compound  symmetry  case  method  remark  result
ordered Si0.5Ge0.5O2  Cmmm, no. 65  +3% uniaxial strain along [001]  PET-OMAD-S (machine-learned potential)  -  E(ε) − E(0) 10.98 meV per atom; uniaxial stress (tension positive) 13.44 GPa
scandium indium nitride Sc2InN3  P4/mmm, no. 123  +4.5% uniaxial strain along [001], other dimensions held  MACE-MPA-0 (machine-learned potential)  -  E(ε) − E(0) 19.75 meV per atom; uniaxial stress (tension positive) 10.36 GPa
Zr3Mo3Bi2  R32  -3% biaxial strain in the (0001) plane  PBE  -  E(ε) − E(0) 22.81 meV per atom; ⟨σ_∥⟩ (tension positive) -6.489 GPa
copper aluminum titanium oxide CuAlTi2O6  R3, no. 146  +2.4% biaxial strain in the (0001) plane, other dimensions held  PBEsol  -  E(ε) − E(0) 17.92 meV per atom; ⟨σ_∥⟩ (tension positive) 11.68 GPa
ScLaB2O6  R-3, no. 148  +0.75% uniaxial strain along [11-20]  r2SCAN  -  E(ε) − E(0) 0.300 meV per atom; uniaxial stress (tension positive) 1.214 GPa
Li3Bi  P63/mmc  +2.4% uniaxial strain along [11-20], other dimensions held  vdW-DF-C09  -  E(ε) − E(0) 2.466 meV per atom; uniaxial stress (tension positive) 1.424 GPa
ScTaO4  Cmmm  -3.6% biaxial strain in the (001) plane, other dimensions held  PBE  -  E(ε) − E(0) 45.35 meV per atom; ⟨σ_∥⟩ (tension positive) -17.53 GPa
hafnium titanium sulfide Hf2TiS6  -  nanosheet, -0.5% biaxial strain in its plane  vdW-DF  -  E(ε) − E(0) 0.553 meV per atom; average in-plane stress σ_2D (+ tensile, − compressive) -0.485 N/m
Ni (nickel)  Fm-3m, no. 225  +1.6% uniaxial strain along [001], other dimensions held  MACE-MPA-0 (machine-learned potential)  -  E(ε) − E(0) 2.456 meV per atom; uniaxial stress (tension positive) 4.437 GPa
ScInN2  Cm  +1.2% shear strain between [001] and [010]  PBE  -  E(ε) − E(0) 0.269 meV per atom; stress in shear 0.474 GPa
K2SiF6 (potassium hexafluorosilicate)  Fm-3m, no. 225  -1% biaxial strain in the (111) plane  PET-MAD-S 1.6+D3(BJ) (machine-learned potential)  -  E(ε) − E(0) 0.567 meV per atom; ⟨σ_∥⟩ (tension positive) -0.609 GPa
ScGaP2O8  P-4  +2% biaxial strain in the (001) plane, other dimensions held  PBE  doubtful: it includes the strain energy of another functional's geometry  E(ε) − E(0) -1.578 meV per atom